Q: What does DFT (r2SCAN) give for a ScNbFeAl<sub>3</sub>(0001) slab (R-3m)?
A: The surface energy is 1.84 J/m2.

Task: estimate the DFT (r2SCAN) result for a pyrochlore gadolinium zirconate(211) slab.
Answer: surface energy 1.70 J/m2

Task: estimate the r²SCAN+rVV10 result for the (103) surface of Rh5Bi8 (C2/m).
Answer: surface energy 0.74 J/m2

Q: What does r²SCAN+rVV10 give for a Tb<sub>5</sub>Ag<sub>2</sub>Sb(111) slab (Pna2<sub>1</sub>)?
A: The surface energy is 1.19 J/m2.